Simulation summary

With r2SCAN+rVV10, we obtain for initially bare Ir(100), after adsorbing 0.9 H per nm² (1.18 nm² cell) (remark: from a provisional projection) a mean ICOHP of the intact back bonds to Ir before the modification (surface Ir bonded to 1 H of the added atoms) of -1.62 eV and a mean ICOHP of the intact back bonds to Ir after the modification (surface Ir bonded to 1 H of the added atoms) of -1.52 eV.